Crystal & Case & Theory & Remark & ⁷¹Ga quadrupole coupling constant (C_Q) [MHz] \\
\hline
a-InGaZnO4 (cooling rate 3 K/ps) & Ga atom (bonded to 5 O; 3.82 Å from the defect) at interstitial H (charge +1; as a hydroxyl; nearest metals Zn at 2.3 Å, In at 2.7 Å, In at 2.7 Å, In at 2.8 Å and Zn at 3.0 Å) & LAK on r2SCAN geometries & such values missed their lab check; a learned potential made the glass & -15.5 \\